{"formula": "HgZn2S3", "sg": "No. 156", "xc": "PET-MAD-S 1.6 (machine-learned potential)", "bulk elastic modulus [GPa]": 67}
{"formula": "TaVN2", "sg": "No. 44", "xc": "MACE-MPA-0 (machine-learned potential)", "bulk elastic modulus [GPa]": 315}
{"formula": "WMoS2Se2", "sg": "No. 187", "xc": "SevenNet-l3i5+D3(BJ) (machine-learned potential)", "bulk elastic modulus [GPa]": 58}
{"formula": "Os2GaP", "sg": "No. 4", "xc": "MACE-MPA-0 (machine-learned potential)", "bulk elastic modulus [GPa]": 184}